Q: What does r2SCAN+rVV10 give for the initially clean (110) surface of RuO2 after 3.4 O per nm² have each been replaced by 2 Cl (surface area of 1.18 nm² per cell) (remark: from a provisional projection; its electronic state is in doubt)?
A: The mean ICOHP per Cl-Ru bond, added Cl with 2 Ru neighbors is -2.85 eV and the average Cl–Ru ICOBI of added Cl atoms coordinated to 2 Ru is 0.45.